Simulation summary

Cr3WN4 (P-6m2) by LDA (VWN) (remark: doubtful) → electronic DOS in a window of about ±0.2 eV centered on the Fermi energy 0.700 states/eV per atom
GeBiSbTe4 (R3m), +1.6% biaxial strain in the (0001) plane by rVV10 (remark: doubtful) → electronic DOS in a window of about ±0.2 eV centered on the Fermi energy 0.200 states/eV per atom
ScB4Al3N8 (Pm) by DFT (LDA) → conduction-band effective mass 1.32 m_e
SnSi3 (P3m1) by DFT-PBE → average volume per atom 24.0 Å3/atom
Al2GaAsSb2 (Pm), +0.75% shear, axes [010] and [100] by GW (G0W0 from PBEsol) → calculated smallest valence-to-conduction band gap at the same k-point 1.014 eV
L12 Ru3Nb (Pm-3m), -1.6% (001) biaxial strain by PBE+D3(BJ) → electronic DOS in a window of about ±0.2 eV centered on the Fermi energy 1.092 states/eV per atom, Fermi velocity averaged over the Fermi surface 4.896 10⁵ m/s, strain energy E_s 9.121 meV/atom, direction-averaged in-plane stress σ_ip (positive for tension) -6.722 GPa
Ag2Cu3NiSn2 (Amm2), +2% biaxial strain in the (001) plane, other dimensions held by LAK → calculated band-gap energy 0.00 eV
SiGeF8 (C2/m) by PBE+D3(BJ) → calculated band-gap energy 4.17 eV
Co6TiGe3Si3 (P-6m2) by DFT (LDA) → electronic DOS in a window of about ±0.4 eV centered on the Fermi energy 0.733 states/eV per atom
SnSi2 (P6/mmm) by rev-vdW-DF2 → electronic DOS in a window of about ±0.2 eV centered on the Fermi energy 0.565 states/eV per atom, Fermi velocity averaged over the Fermi surface 10.79 10⁵ m/s
Cd2Zn2S3Se (P3m1) by SevenNet-0 (machine-learned potential) → G_VRH 17.36 GPa, Young's modulus E in the Hill approximation 47.28 GPa, c11 80.25 GPa, c12 45.21 GPa, c13 40.41 GPa, c33 102.9 GPa
fcc Ta by PET-OMat-S (machine-learned potential) → E − E(P42/mnm) 240.0 meV/atom